tetragonal-phase (P4mm) BaTiO3(001) with SrO-terminated SrRuO3(001) top and bottom contacts shorted together, 17 cation planes thick, ending in TiO2, cubic perovskite SrRuO3 strained to fit the film, abrupt single-domain model, with Al in place of all the outermost cations at its top interface, polarized toward the top interface
functional: r2SCAN+rVV10
remark: not checked against measurements; sensitive to spin
out-of-plane electric field E_film (negative if opposed to the polarization P): 0.1 MV/cm

wurtzite AlN(0001) film sandwiched between Ti-terminated TiN(111) electrodes under short-circuit conditions, 8-cation-layer monodomain film, abrupt interfaces, NaCl-type TiN strained to match
functional: PBEsol on r2SCAN+rVV10 geometries
remark: not checked against measurements; sensitive to spin
out-of-plane electric field E_film (negative if opposed to the polarization P): 1.6 MV/cm

shorted FeCAP made of (001)-oriented Pca21 Hf0.5Zr0.5O2 and Pt(110) electrodes, ferroelectric: ordered alloy, 8 cation layers, single domain, electrodes: FCC Pt strained to the ferroelectric, interfaces: abrupt, polarization reference: cubic fluorite
functional: r2SCAN+rVV10
remark: not checked against measurements; the electrode is strained by up to 5.7%; an electrode reconstructed
out-of-plane electric field E_film (negative if opposed to the polarization P): 2.7 MV/cm

zero-bias junction of FE Hf0.5Zr0.5O2(001) (Pca2_1) with C-terminated TiC(111) on both sides, 8 cation planes thick, ordered alloy, rock-salt TiC strained to fit the film, single domain, polarization counted from cubic fluorite
functional: LDA on r2SCAN+rVV10 geometries
remark: not checked against measurements; an electrode reconstructed; an interface reacted
out-of-plane electric field E_film (negative if opposed to the polarization P): 1.1 MV/cm

a shorted capacitor of tetragonal (P4mm) PbTiO3 (001) between SrO-ended SrNbO3(001) electrodes, 17 cation planes thick, ending in TiO2, cubic perovskite SrNbO3 strained to fit the film, abrupt single-domain model
functional: TASK on r2SCAN+rVV10 geometries
remark: not checked against measurements; sensitive to the k-mesh; carriers spilled into the film in r2SCAN+rVV10, so barriers and fields reflect a pinned band edge, not the interface
out-of-plane electric field E_film (negative if opposed to the polarization P): -1.5 MV/cm

shorted FeCAP made of (111)-oriented Pca21 Hf0.5Zr0.5O2 and Ru(0001) electrodes, single-domain ordered-alloy slab with 6 cation planes, hexagonal close-packed ruthenium strained to match it, abrupt contacts, P = 0 for cubic fluorite
functional: PBEsol on r2SCAN+rVV10 geometries
remark: not checked against measurements
out-of-plane electric field E_film (negative if opposed to the polarization P): 1.3 MV/cm

shorted FeCAP made of (001)-oriented Pca21 Hf0.5Zr0.5O2 and Rh(110) electrodes, ferroelectric: ordered alloy, 8 cation layers, single domain, electrodes: FCC Rh strained to the ferroelectric, interfaces: abrupt, polarization reference: cubic fluorite
functional: TASK on r2SCAN+rVV10 geometries
remark: not checked against measurements
out-of-plane electric field E_film (negative if opposed to the polarization P): 0.8 MV/cm

zero-bias junction of FE Hf0.5Zr0.5O2(001) (Pca2_1) with Ti-terminated TiN(111) on both sides, 8 cation planes thick, ordered alloy, at -1% biaxial strain, rock-salt TiN strained to fit the film, abrupt single-domain model, polarization counted from cubic fluorite
functional: LDA on r2SCAN+rVV10 geometries
remark: not checked against measurements
out-of-plane electric field E_film (negative if opposed to the polarization P): -0.4 MV/cm

polar o-phase (Pca21) ZrO2(001) with WSi2(110) top and bottom contacts shorted together, 8 cation planes thick, tetragonal WSi2 strained to fit the film, abrupt single-domain model, polarization counted from cubic fluorite
functional: RPBE on r2SCAN+rVV10 geometries
remark: not checked against measurements; the electrode is strained by up to 7.2%
out-of-plane electric field E_film (negative if opposed to the polarization P): 3.7 MV/cm

wurtzite AlN(0001) film sandwiched between Ni-terminated NiAl(001) electrodes under short-circuit conditions, 8-cation-layer film, NiAl electrodes (CsCl structure) strained to the film's lattice, monodomain, sharp interfaces
functional: r2SCAN+rVV10
remark: not checked against measurements; the electrode is strained by up to 6.0%
out-of-plane electric field E_film (negative if opposed to the polarization P): -3.4 MV/cm

wurtzite GaN(0001) film sandwiched between O-terminated IrO2(101) electrodes under short-circuit conditions, 8 cation layers, rutile IrO2 strained to match the film, single-domain state
functional: RPBE on r2SCAN+rVV10 geometries
remark: not checked against measurements; the electrode is strained by up to 5.6%; an interface reacted
out-of-plane electric field E_film (negative if opposed to the polarization P): 3.3 MV/cm

polar o-phase (Pca21) Hf0.5Zr0.5O2(001) with NbN(110) top and bottom contacts shorted together, thickness: 8 cation planes, alloy: ordered, electrodes: NbN (B1) strained to the film, model: abrupt single-domain, P reference: cubic fluorite
functional: LDA on r2SCAN+rVV10 geometries
remark: not checked against measurements
out-of-plane electric field E_film (negative if opposed to the polarization P): -6.9 MV/cm

shorted FeCAP made of (001)-oriented Pca21 Hf0.5Zr0.5O2 and W(110) electrodes, 8 cation planes thick, ordered alloy, bcc W strained to fit the film, abrupt single-domain model, polarization counted from cubic fluorite, with Ta in place of all the outermost cations and 1/2 O added for each outermost cation at its top interface, polarized away from the top interface
functional: TASK on r2SCAN+rVV10 geometries
remark: not checked against measurements
out-of-plane electric field E_film (negative if opposed to the polarization P): 0.1 MV/cm

a shorted capacitor of tetragonal (P4mm) PbTiO3 (001) between Pt(001) electrodes, 17 cation planes thick, ending in TiO2, fcc Pt strained to fit the film, abrupt single-domain model, with Hf in place of all the outermost cations at its top interface, polarized away from the top interface
functional: RPBE on r2SCAN+rVV10 geometries
remark: not checked against measurements
out-of-plane electric field E_film (negative if opposed to the polarization P): -0.3 MV/cm

wurtzite Al0.67Sc0.33N(0001) thin-film capacitor with its top and bottom Pt(111) electrodes shorted together, 8 cation planes thick, ordered alloy with zigzag chains of the rarer cation, at +2% biaxial strain, fcc Pt strained to fit the film, abrupt single-domain model
functional: r2SCAN+rVV10
remark: not checked against measurements
out-of-plane electric field E_film (negative if opposed to the polarization P): 0.6 MV/cm

wurtzite AlN(0001) film sandwiched between Ta-terminated TaC(111) electrodes under short-circuit conditions, 8-cation-layer monodomain film, abrupt interfaces, NaCl-type TaC strained to match
functional: LDA on r2SCAN+rVV10 geometries
remark: not checked against measurements
out-of-plane electric field E_film (negative if opposed to the polarization P): -4.5 MV/cm